compound & space group & case & functional & surface energy [J/m²] \\
\hline
(031)-oriented Au$_{5}$Cu$_{2}$Ni surface & Pbam & non-spin-polarized & r2SCAN & 1.21 \\
(110)-oriented Ge$_{2}$TeSe surface & Pmc2$_{1}$ & - & r2SCAN+rVV10 & 0.32 \\